## ErCoZn (space group Imma, No. 74)
r2SCAN results
remark: doubtful: it relaxed to a cell whose proportions differ from the given one's by over 8%
energy of formation: -0.2 eV per atom

## LaY3PSbBi2 (space group Pm)
PBEsol results
energy of formation: -1.2 eV per atom

## KSnH (space group P2_1/m, No. 11)
PBEsol results
energy of formation: -0.2 eV per atom

## Cu2ZnGeTe3S (space group Cm, No. 8)
PBEsol results
energy of formation: -0.2 eV per atom

## Hf2InN (space group R-3m, No. 166)
HSE06 results
energy of formation: -1.0 eV per atom

## TaW2NbP4 (space group P-6m2, No. 187)
PBEsol+SOC results
remark: doubtful: it includes the strain energy of another functional's geometry
energy of formation: -0.8 eV per atom

## AgSiAs (space group R3m)
vdW-DF3-opt2 results
energy of formation: 0.1 eV per atom

## Sc2Bi3Sb3S12 (space group R3)
PBEsol results
energy of formation: -0.7 eV per atom

## CuPbSeTe (space group Pmn21)
LDA results
energy of formation: -0.2 eV per atom

## Sc5AlN6 (space group P-3m1, No. 164)
HSE06 results
remark: doubtful: it includes the strain energy of another functional's geometry
energy of formation: -2.0 eV per atom

## GeCrTe3 (space group R-3, No. 148)
r²SCAN+rVV10 results
energy of formation: -0.3 eV per atom

## MgMnNi4Au2N2 (space group I4/mmm, No. 139)
r2SCAN results
remark: not the ground state
energy of formation: -0.3 eV per atom

## CuGePS (space group R3m, No. 160)
HSE06 results
energy of formation: -0.3 eV per atom

## Mg2GeS4 (space group I-42m, No. 121)
r2SCAN results
energy of formation: -1.1 eV per atom

## TiPtGe (space group P-62m, No. 189)
LDA results
remark: doubtful: it includes the strain energy of another functional's geometry
energy of formation: -0.8 eV per atom

## Ba2Ga4Se3STe4 (space group Pm)
PBEsol+D3(BJ) results
remark: doubtful: it includes the strain energy of another functional's geometry
energy of formation: -0.9 eV per atom

## Ti2MoNbRu4 (space group P4/mmm, No. 123)
r2SCAN results
energy of formation: -0.4 eV per atom

## Al3BNP3 (space group Cm, No. 8)
MS2 results
remark: doubtful: it includes the strain energy of another functional's geometry
energy of formation: -0.5 eV per atom

## K2SnHfTeSe3 (space group Pm, No. 6)
SevenNet-l3i5 (machine-learned potential) results
energy of formation: -1.0 eV per atom

## GaAl2BAs4 (space group R3m, No. 160)
LDA results
energy of formation: -0.2 eV per atom

## Ag2Al2S3Te (space group C2, No. 5)
PBEsol results
energy of formation: -0.6 eV per atom

## AgInGa4Te2S2Se4 (space group P2, No. 3)
PBEsol results
energy of formation: -0.4 eV per atom

## KPbIrH6 (space group F-43m, No. 216)
r²SCAN+rVV10 results
energy of formation: -0.2 eV per atom

## K2NiBr5 (space group I4mm, No. 107)
r2SCAN results
energy of formation: -1.3 eV per atom